Compound, Symmetry, System, measured, Theory, Remark, Result
TiTaSiGe, "Pmn2_1, orthorhombic", "(100) facet, 5.2 Å thick film", -, PET-MAD-S 1.6 (machine-learned potential), -, specific surface energy 1.7 J m-2
Ta4SeS, "P4mm, tetragonal", "nanosheet, thickness of 2 layers", -, LDA, -, "near-Fermi-level density of states (DOS, window half-width ≈ 0.2 eV) 0.567 states/eV per atom"
Cs4Sn3PbI12, "I4/m, tetragonal", -, -, PBE, -, average volume per atom 49 Å3/atom
MgSiO3, "C2/m, monoclinic", -, "MgSiO3 (enstatite, Pbca): band gap 8.8 eV (300 K, normal-incidence specular reflectance)", PBE, -, theoretical minimum direct band gap 4.666 eV
Hf3ZrS4Se4, P3m1, "sheet, 1 layer", -, PBE+D3(BJ), -, formation energy -1.4 eV atom⁻¹
Co2ZrSi2, "I4/mmm, tetragonal", "(100) facet, 3.7 Å thick film", -, vdW-DF-cx, -, work function φ 4.4 eV
Ge2Si, "F222, orthorhombic", "antimony dopant on a silicon site, -1% (110) biaxial strain ({100} of the parent cubic lattice), 1 out of 10 replaced", -, PBEsol, -, cell length a 5.551 Å; b-axis lattice constant 5.732 Å; lattice parameter c 16.58 Å; mean dopant–neighbour distance over the 4 closest atoms 2.625 Å; relative variation of the volume per atom 1.581 %
Ca2In, "Pnma, orthorhombic", "(010) facet, 5.3 Å thick film", -, PBEsol, -, work function φ 2.9 eV
CuPt-ordered Ga2PAs, -, "(11-20) facet, 5.9 Å thick film", "GaP0.5As0.5 (alloy, F-43m): smallest direct gap 2.04 eV (polycrystal, 1e+17 carriers per cm³, 300 K, electroreflectance)", HSE06@PBE, -, theoretical minimum direct band gap 1.147 eV
In3GaSe3S, "P3m1, trigonal", -, -, PBE+D3(BJ), -, cell length a 3.926 Å; lattice parameter c 16.32 Å
Ga3Al2As5, "R3m, rhombohedral", "(11-20) facet, 4.0 Å thick film", -, PBEsol, -, electron affinity (EA) 3.8 eV
NbSe2, "P6_3/mmc, hexagonal", "nanosheet, thickness of 2 layers", -, LDA, -, "near-Fermi-level density of states (DOS, window half-width ≈ 0.2 eV) 0.749 states/eV per atom"
InGaTe2, "R-3m, rhombohedral", "(11-20) facet, 8.3 Å thick film", -, PW91, -, specific surface energy 0.2 J m-2
CaNiZnP2, "I-4m2, tetragonal", -, -, r²SCAN, -, formation energy -0.7 eV atom⁻¹
Si3Ge5, "Cm, monoclinic", -, -, MACE-MPA-0 (machine-learned potential), -, ΔE_mix vs. C2/m Si and C2/m Ge 9.344 meV atom⁻¹
K, "Im-3m, cubic", "(111) facet, 7.5 Å thick film", "K (bcc, Im-3m): mean surface energy 0.149 J/m²", PBE, doubtful: it includes the strain energy of another functional's geometry, specific surface energy 0.1 J m-2
InGa3AlBP6, "P1, triclinic", -, -, PBEsol, -, harmonic mean of the directional hole effective masses 0.254 m0; VRH shear modulus G 54.03 GPa; E_Hill 135.0 GPa; highest phonon frequency at q = 0 for the cell used in the calculation 633.2 cm-1; enthalpy of mixing ΔH_mix from the C2 end members InGa3Al2P6 and InGa3B2P6 12.21 meV atom⁻¹; Voigt-Reuss-Hill Poisson ratio ν_VRH 0.250
Au2In3Sn, R3m, "neutral Au vacancy (next to 7 In and 1 Sn), 24-atom cell, from the pure elements", -, PET-OMAD-S (machine-learned potential), -, E_form 1.1 eV
Au2Pb, "Fd-3m, cubic", "neutral vacant gold site, 24-atom supercell, Pb-rich conditions", -, PBE, doubtful: it includes the strain energy of another functional's geometry, E_form 0.4 eV
NiAl2, "P-3m1, trigonal", "neutral hydrogen interstitial defect, 27-atom supercell, Ni-rich conditions", -, r2SCAN+rVV10, doubtful: it includes the strain energy of another functional's geometry, E_form 0.3 eV
Zr4GaAl3, "Pmmm, orthorhombic", -, -, r²SCAN, -, formation energy -0.5 eV atom⁻¹
defect chalcopyrite CdGa2S4, I-4, -, "static permittivity 12.3 (in the basal plane, 300 K)", PBEsol, -, static εr 9
wurtzite MgO, -, "(10-10) facet, 17.2 Å thick film", MgO (Fm-3m): ionisation energy 9.1 eV (UPS), HSE06, -, valence band maximum below the vacuum level 6.5 eV
Mg3Zn3S5Se, "P3m1, trigonal", "neutral vacant selenium site, 48-atom supercell, referenced to the pure elements", -, r2SCAN+rVV10, doubtful: it includes the strain energy of another functional's geometry, E_form 4.0 eV
Hg4GaVO8, "F222, orthorhombic", "neutral copper interstitial defect, supercell size: 28 atoms", -, PBEsol, -, greatest distance moved by any host atom 0.601 Å
monoclinic InSe, C2/m, "sheet, 1 layer", "bulk InSe (rhombohedral, R3m): smallest direct gap 1.35 eV", PBE+D3(BJ), -, theoretical minimum direct band gap 2.013 eV
HfTa2ZrSi4, Pmm2, -, -, LDA, -, "near-Fermi-level density of states (DOS, window half-width ≈ 0.4 eV) 0.484 states/eV per atom"
Nb3VC2N2, "P3m1, trigonal", -, -, PBEsol, -, cell length a 2.937 Å; lattice parameter c 11.17 Å
HfZrS3Se, "P3m1, trigonal", -, -, HSE06@PBE, -, theoretical largest energy gap near the Fermi level 1.326 eV; theoretical gap between the highest occupied and lowest unoccupied levels 1.326 eV
NbPt2Si3, "Pmc2_1, orthorhombic", "hafnium dopant on a niobium site, 1 in every 4 substituted", -, PBEsol, -, "near-Fermi-level density of states (DOS, window half-width ≈ 0.4 eV) 0.332 states/eV per atom"
Cu2WS2Se2, "Fmm2, orthorhombic", "nanosheet, thickness of 2 layers", -, rev-vdW-DF2, "doubtful: differences from other cells or methods may come from unequal k-meshes, smearings or other settings", me* 0.90 m0
CdZnSeTe, P3m1, "neutral Se vacancy, 36-atom cell", -, PBE, -, average outward displacement of the defect's nearest neighbors -0.287 Å; greatest distance moved by any host atom 0.692 Å